Computed values

Compound; Symmetry; System; Method; Remark; Result
free-standing Hf0.5Zr0.5O2 slab (parent phase: antipolar orthorhombic Pbca, orientation: (210), cation layers: 8); -; indices defined for lattice constants 10.0, 5.2, 5.1 Å, hafnium and zirconium occupying alternate planes, double-sided adsorption with 3 H2O per side in a 73 Å² cell; r2SCAN+rVV10; "not checked against measurements; sensitive to the arrangement of H"; "average cation–OH bond length for OH coordinated to 3 cations on the higher-vacuum-level face 2.29 Å; mean QTAIM charge of OH bonded to 3 cations at the surface with the higher vacuum energy level -0.70 e"
a-InGaO (In:Ga = 2:1); -; O atom (bonded to 1 In and 2 Ga at 1.83 to 2.15 Å) (the lower in coupling of 2 such), quenched sample no. 7, free of defects; DFT (r2SCAN); "such values missed their lab check; a learned potential made the glass"; "¹⁷O C_Q -3.58 MHz; quadrupole asymmetry parameter η 0.69"
hydroxylated HfO2(-111) of the monoclinic phase, with 2.3 terminal and 2.3 bridging OH groups per nm²; -; "reaction O-H* + Ge2H6 → O-GeH3* + GeH4 (first ligand exchange; GeH3 = germyl), simulation box cross-sectional area: 1.31 nm2"; r2SCAN+rVV10; this method missed its lab check on barriers; "transition-state energy above the adsorbed reactants 1.17 eV; saddle-point energy relative to the reactant asymptote 0.43 eV; ΔE‡_rev (adsorbed products → TS) 0.94 eV; overall kinetic barrier (largest E_later − E_earlier over all pairs of states, counting desorption) 1.17 eV"
β-Si3N4; P63/m; C on Si's site next to Mg on Si's site, charge -1, spin 1/2, about C1 symmetry, nucleus: Mg with 4 N at 1.94 to 2.02 Å, part of the defect, 3.24 Å from the atom with the most spin; DD-PBE0 on HSE06 geometries; -; "²⁵Mg quadrupolar coupling constant CQ 6.52 MHz; net unpaired spin inside the atomic Voronoi polyhedron -0.002 electrons"